DFT (r2SCAN) predicts that Ru5Al6 [Immm] has a colour CIELAB (L*) of 78, a colour CIELAB (a*) of -2, a colour CIELAB (b*) of 11 and a colour CIELAB (C*) of 11.